First-principles data

Calculations on C8H7NO2 in P21 with r2SCAN+rVV10 yield an electron density of states mass of 12 m_e, an effective density of conduction states at 300 K of 1e+21 per cm³, a distance to the next conduction band of 0.00 eV, a hole mass of 5.0 m_e, a hole density of states mass of 4.6 m_e and an effective density of valence states at 300 K of 2.5e+20 per cm³.

Calculations on SrGeOsO6 in C2 with r²SCAN yield an electron density of states mass of 16 m_e, an effective density of conduction states at 300 K of 1.6e+21 per cm³, a distance to the next conduction band of its spin of 0.00 eV, a hole mass of 14 m_e, a hole density of states mass of 13 m_e and an effective density of valence states at 300 K of 1.2e+21 per cm³.

With r2SCAN+rVV10, we obtain for Na2CaOsCl8 in P2/m an electron density of states mass of 14 m_e, an effective density of conduction states at 300 K of 1.3e+21 per cm³, a distance to the next conduction band of its spin of 0.02 eV, a hole mass of 39 m_e, a hole density of states mass of 13 m_e and an effective density of valence states at 300 K of 1.2e+21 per cm³.

Calculations on Rb3NbS4 in Pnma with r2SCAN+rVV10 yield an electron density of states mass of 2.6 m_e, an effective density of conduction states at 300 K of 1.1e+20 per cm³, a distance to the next conduction band of 0.02 eV, a hole mass of 3.7 m_e, a hole density of states mass of 3.3 m_e and an effective density of valence states at 300 K of 1.5e+20 per cm³.

Calculations on Rb4Au2BiSb in Amm2 with r2SCAN+rVV10 yield an electron density of states mass of 0.48 m_e, an effective density of conduction states at 300 K of 8.4e+18 per cm³, a distance to the next conduction band of 0.12 eV, a hole mass of 2.1 m_e, a hole density of states mass of 3.0 m_e and an effective density of valence states at 300 K of 1.3e+20 per cm³.

Calculations on KNaUBr6 in P-31c with r2SCAN+U yield an electron density of states mass of 15 m_e, an effective density of conduction states at 300 K of 1.4e+21 per cm³, a distance to the next conduction band of its spin of 0.00 eV, a distance to the conduction bottom of the other spin of 1.00 eV, a hole mass of 21 m_e and a hole density of states mass of 14 m_e.

Calculations on K2YNpTe4 in P2/m with r2SCAN+rVV10 yield an electron density of states mass of 1.2 m_e, an effective density of conduction states at 300 K of 3.3e+19 per cm³, a distance to the next conduction band of its spin of 0.00 eV, a hole mass of 1.8 m_e, a hole density of states mass of 2.2 m_e and an effective density of valence states at 300 K of 7.9e+19 per cm³.

With r²SCAN, we obtain for Pb13O10Br6 in C2/c an electron density of states mass of 0.49 m_e, an effective density of conduction states at 300 K of 8.5e+18 per cm³, a distance to the next conduction band of 0.05 eV, a hole mass of 4.0 m_e, a hole density of states mass of 4.8 m_e and an effective density of valence states at 300 K of 2.7e+20 per cm³.

Calculations on RbYPo2 in R-3m with r2SCAN+rVV10 yield an electron density of states mass of 1.4 m_e, an effective density of conduction states at 300 K of 4.2e+19 per cm³, a distance to the next conduction band of 1.64 eV, a hole mass of 0.46 m_e, a hole density of states mass of 0.91 m_e and an effective density of valence states at 300 K of 2.2e+19 per cm³.

Calculations on CsAgCl4 in C2/c with r2SCAN+rVV10 yield an electron density of states mass of 7.3 m_e, an effective density of conduction states at 300 K of 4.9e+20 per cm³, a distance to the next conduction band of 0.03 eV, a hole mass of 6.0 m_e, a hole density of states mass of 8.1 m_e and an effective density of valence states at 300 K of 5.8e+20 per cm³.

With r2SCAN+rVV10, we obtain for Rb3NdY2S6 in C2/m an electron density of states mass of 1.4 m_e, an effective density of conduction states at 300 K of 4e+19 per cm³, a distance to the next conduction band of 0.38 eV, a hole mass of 0.92 m_e, a hole density of states mass of 1.8 m_e and an effective density of valence states at 300 K of 6.1e+19 per cm³.

Calculations on Rb3Sm(BO3)2 in P-3m1 with r²SCAN yield an electron density of states mass of 0.56 m_e, an effective density of conduction states at 300 K of 1e+19 per cm³, a distance to the next conduction band of 1.77 eV, a hole mass of 2.5 m_e, a hole density of states mass of 4.1 m_e and an effective density of valence states at 300 K of 2.1e+20 per cm³.

With r2SCAN+U, we obtain for NaMo2(PO4)3 in C2 an electron density of states mass of 5.4 m_e, an effective density of conduction states at 300 K of 3.1e+20 per cm³, a distance to the next conduction band of its spin of 0.02 eV, a hole mass of 33 m_e, a hole density of states mass of 14 m_e and an effective density of valence states at 300 K of 1.3e+21 per cm³.

With r2SCAN+rVV10, we obtain for Ba2Ag2TeSe2 in C2/m an electron density of states mass of 0.26 m_e, an effective density of conduction states at 300 K of 3.3e+18 per cm³, a distance to the next conduction band of 1.39 eV, a hole mass of 0.60 m_e, a hole density of states mass of 1.9 m_e and an effective density of valence states at 300 K of 6.3e+19 per cm³.

Calculations on NaSm3Ti2Sb2O14 in C2/m with r²SCAN yield an electron density of states mass of 1.8 m_e, an effective density of conduction states at 300 K of 6.2e+19 per cm³, a distance to the next conduction band of 0.25 eV, a hole mass of 1.6 m_e, a hole density of states mass of 3.9 m_e and an effective density of valence states at 300 K of 1.9e+20 per cm³.

Calculations on Na3Tl3CrO8 in R-3m with r²SCAN yield an electron density of states mass of 0.81 m_e, an effective density of conduction states at 300 K of 1.8e+19 per cm³, a distance to the next conduction band of its spin of 0.83 eV, a hole mass of 4.5 m_e, a hole density of states mass of 9.8 m_e and an effective density of valence states at 300 K of 7.7e+20 per cm³.

Calculations on SrRhNpO6 in P-31c with r²SCAN yield an electron density of states mass of 19 m_e, an effective density of conduction states at 300 K of 2.1e+21 per cm³, a distance to the next conduction band of 0.00 eV, a hole mass of 2.8 m_e, a hole density of states mass of 4.3 m_e and an effective density of valence states at 300 K of 2.3e+20 per cm³.

With r2SCAN+rVV10, we obtain for C12H10Br2CdN4S2 in C2/c an electron density of states mass of 16 m_e, an effective density of conduction states at 300 K of 1.6e+21 per cm³, a distance to the next conduction band of 0.00 eV, a hole mass of 3.2 m_e, a hole density of states mass of 4.1 m_e and an effective density of valence states at 300 K of 2.1e+20 per cm³.

Calculations on RbLi2BiCl6 in R-3 with r2SCAN+rVV10 yield an electron density of states mass of 1.6 m_e, an effective density of conduction states at 300 K of 4.8e+19 per cm³, a distance to the next conduction band of 0.61 eV, a hole mass of 4.2 m_e, a hole density of states mass of 12 m_e and an effective density of valence states at 300 K of 1e+21 per cm³.

Calculations on GdHoH2I4 in P-6m2 with r2SCAN+rVV10 yield an electron density of states mass of 25 m_e, an effective density of conduction states at 300 K of 3.2e+21 per cm³, a distance to the next conduction band of its spin of 0.00 eV, a hole mass of 1.2 m_e, a hole density of states mass of 2.1 m_e and an effective density of valence states at 300 K of 7.4e+19 per cm³.

With r²SCAN, we obtain for PbPuF6 in R-3m an electron density of states mass of 12 m_e, an effective density of conduction states at 300 K of 1e+21 per cm³, a distance to the next conduction band of its spin of 0.46 eV, a distance to the conduction bottom of the other spin of 0.99 eV, a hole mass of 2.3 m_e and a hole density of states mass of 1.3 m_e.

With r2SCAN+rVV10, we obtain for C3H7N5O6 in P-1 an electron density of states mass of 3.6 m_e, an effective density of conduction states at 300 K of 1.7e+20 per cm³, a distance to the next conduction band of 0.06 eV, a hole mass of 8.6 m_e, a hole density of states mass of 8.1 m_e and an effective density of valence states at 300 K of 5.8e+20 per cm³.

Calculations on Cu3TaSe3S in R3m with r²SCAN yield an electron density of states mass of 2.7 m_e, an effective density of conduction states at 300 K of 1.1e+20 per cm³, a distance to the next conduction band of 0.46 eV, a hole mass of 0.90 m_e, a hole density of states mass of 1.1 m_e and an effective density of valence states at 300 K of 2.9e+19 per cm³.

With r²SCAN, we obtain for Tl2Rh2SnO6 in C2/m an electron density of states mass of 0.93 m_e, an effective density of conduction states at 300 K of 2.2e+19 per cm³, a distance to the next conduction band of 1.23 eV, a hole mass of 3.7 m_e, a hole density of states mass of 8.4 m_e and an effective density of valence states at 300 K of 6.1e+20 per cm³.

With r²SCAN, we obtain for AgInMo2O8 in P-3m1 an electron density of states mass of 7.3 m_e, an effective density of conduction states at 300 K of 4.9e+20 per cm³, a distance to the next conduction band of 0.03 eV, a hole mass of 31 m_e, a hole density of states mass of 31 m_e and an effective density of valence states at 300 K of 4.3e+21 per cm³.

Calculations on BaLu2F8 in C2/m with r²SCAN yield an electron density of states mass of 0.66 m_e, an effective density of conduction states at 300 K of 1.3e+19 per cm³, a distance to the next conduction band of 0.77 eV, a hole mass of 5.7 m_e, a hole density of states mass of 5.6 m_e and an effective density of valence states at 300 K of 3.3e+20 per cm³.

Calculations on Ca3SbP in Pnma with r2SCAN+rVV10 yield an electron density of states mass of 0.87 m_e, an effective density of conduction states at 300 K of 2e+19 per cm³, a distance to the next conduction band of 0.13 eV, a hole mass of 0.75 m_e, a hole density of states mass of 0.80 m_e and an effective density of valence states at 300 K of 1.8e+19 per cm³.

With r2SCAN+rVV10, we obtain for C13H17ClN2O in P-1 an electron density of states mass of 4.6 m_e, an effective density of conduction states at 300 K of 2.5e+20 per cm³, a distance to the next conduction band of 0.01 eV, a hole mass of 8.9 m_e, a hole density of states mass of 10 m_e and an effective density of valence states at 300 K of 8.3e+20 per cm³.

With r2SCAN+rVV10, we obtain for Zn(HSeO3)2·4H2O in C2/c an electron density of states mass of 6.6 m_e, an effective density of conduction states at 300 K of 4.3e+20 per cm³, a distance to the next conduction band of 0.02 eV, a hole mass of 6.8 m_e, a hole density of states mass of 8.8 m_e and an effective density of valence states at 300 K of 6.5e+20 per cm³.

Calculations on TlSrF5 in C2/c with r²SCAN yield an electron density of states mass of 0.76 m_e, an effective density of conduction states at 300 K of 1.7e+19 per cm³, a distance to the next conduction band of 1.46 eV, a hole mass of 1.8 m_e, a hole density of states mass of 6.3 m_e and an effective density of valence states at 300 K of 4e+20 per cm³.

Calculations on C9H9F3N4O4 in P-1 with r2SCAN+rVV10 yield an electron density of states mass of 9.3 m_e, an effective density of conduction states at 300 K of 7.1e+20 per cm³, a distance to the next conduction band of 0.01 eV, a hole mass of 8.6 m_e, a hole density of states mass of 6.6 m_e and an effective density of valence states at 300 K of 4.3e+20 per cm³.

With r²SCAN, we obtain for AgS2O7 in P-1 an electron density of states mass of 6.0 m_e, an effective density of conduction states at 300 K of 3.7e+20 per cm³, a distance to the next conduction band of its spin of 4.72 eV, a distance to the conduction bottom of the other spin of 0.14 eV, a hole mass of 2.4 m_e and a hole density of states mass of 4.8 m_e.